DFT results

With r2SCAN meta-GGA, we obtain for AgCdZr$_2$ in P4/mmm a formation enthalpy of -0.1 eV/atom.
With r2SCAN meta-GGA, we obtain for SrB2O4 in Pbcn a formation enthalpy of -2.9 eV/atom.
With r2SCAN meta-GGA, we obtain for InSe$_3$Si in R$\bar{3}$ a formation enthalpy of -0.6 eV/atom.
With r2SCAN meta-GGA, we obtain for CuFeSe2 in P-42m a formation enthalpy of -0.4 eV/atom.